Computed values

Compound  Symmetry  System  Method  Result
CsRhMo2O8  C2/m  -  r2SCAN  first-neighbor distance r(Mo–O) 1.72 Å; first-neighbor distance r(Rh–O) 1.98 Å; first-neighbor distance r(Cs–O) 3.18 Å
Hf5Au3  P4/mmm  -  r2SCAN  elastic constant C11 214 GPa; elastic constant C12 86.6 GPa; elastic constant C13 137 GPa; elastic constant C33 162 GPa; elastic constant C44 74.1 GPa; elastic constant C66 50.4 GPa
VRb2IBr5  #44  -  r²SCAN+U+rVV10  Br 4p orbital occupancy per atom 5.4; bromine 4p band centre (filled states only, valence band top at zero) -2.08 eV
ordered CuGaTe0.5S1.5  #5  -  r2SCAN  electron effective mass m* along a direction tilted 3° from the reciprocal axis a* 0.16 m0; electron mass parallel to the b-axis 0.17 m0; m_e* at 3° from c 0.18 m0
Fe4La2Ra2O11  #65  -  r²SCAN+U  Fe-projected spin moment magnitude from a calculation with spin-orbit coupling 3.80 μ_B
ordered La3PSe0.5S1.5  #12  -  r²SCAN+rVV10  ⟨q_Bader⟩(La) 1.62 e; ⟨q_Bader⟩(P) -1.86 e; ⟨q_Bader⟩(Se) -1.45 e; ⟨q_Bader⟩(S) -1.52 e
GaNaFr2F6  #166  -  r2SCAN  average volume of francium atoms by Bader partitioning 36.0 Å³; average volume of sodium atoms by Bader partitioning 8.3 Å³; average volume of gallium atoms by Bader partitioning 6.5 Å³; average volume of fluorine atoms by Bader partitioning 14.9 Å³
AgMnF6  P-1  -  r²SCAN+U  avg. spin mag. moment per Ag (own + induced) 1 μ_B; avg. spin mag. moment per Mn (own + induced) 3 μ_B
Ga3Ru2Y  #63  ruthenium-99 Mössbauer spectra  r2SCAN  isomeric shift of ruthenium referred to Ru metal -0.41 mm/s; quadrupole coupling eQV_zz at the Ru site -0.61 mm/s; principal EFG component V_zz at the Ru site -7.89 ×10²¹ V/m²; quadrupole asymmetry parameter for ruthenium 0.85
GaPbLiF6  #149  -  r2SCAN  hull distance 0.0 meV/atom; energy of cohesion 4.27 eV per atom; calculated density 5.44 g/cc; formation energy E_f calculated with spin–orbit coupling (SOC) -2.838 eV per atom
AlMo4Ti  #12  -  r2SCAN  modulus of the aluminum nuclear quadrupole coupling e²Qq/h 3.39 MHz; highest zero-field quadrupole resonance frequency of the Al nuclei 0.934 MHz
Re3K2S6  #15  -  r2SCAN  distance between nearest sulfur atoms 2.13 Å; first-neighbor distance r(Re–S) 2.39 Å; first-neighbor distance r(K–S) 3.07 Å
Mg2SiO4 (magnesium orthosilicate)  #70  -  r2SCAN  first-neighbor distance r(Si–O) 1.63 Å; first-neighbor distance r(Mg–O) 1.99 Å
Ba2AgN  Cmcm  -  r²SCAN+rVV10  V/N 27.5 Å^3/atom
MnTiZr  #74  -  r2SCAN  Zr 4d orbital occupancy per atom 3.1; DOS-weighted average of E − E_F over occupied Zr 4d states -1.32 eV; Ti 3d orbital occupancy per atom 3.0; DOS-weighted average of E − E_F over occupied Ti 3d states -1.22 eV; Mn 3d orbital occupancy per atom 5.6; DOS-weighted average of E − E_F over occupied Mn 3d states -2.49 eV
Pd2IrMg3Y3  #189  -  r2SCAN  DOS at E_F with SOC 0.60 per eV per atom